Calculated properties

| Formula | Symmetry | Functional | Remark | Formation energy [eV per atom] |
|---|---|---|---|---|
| orthorhombic SnPb2SSe2 | Immm | DFT-PBE | doubtful: it includes the strain energy of another functional's geometry | -0.49 |
| tetragonal Bi2DyO4I | P4/mmm | SevenNet-l3i5 (machine-learned potential) | - | -1.96 |
| TaPtGe | P4/nmm | DFT-PBE | - | -0.31 |
| orthorhombic Zn2CdMg2S5 | Imm2 | r²SCAN+D3(BJ)-ATM | - | -1.25 |
| monoclinic Hf2SiN4 | Cc | DFT-PBEsol | - | -1.50 |
| tetragonal dipotassium nickel tetrafluoride | I4/mmm | vdW-DF-cx | not the ground state | -2.50 |
| Sn2Ge7Si | R3m | DFT-PBE | - | 0.06 |
| cubic EuLi2 | Fd-3m | PET-OMat-S (machine-learned potential) | - | 0.01 |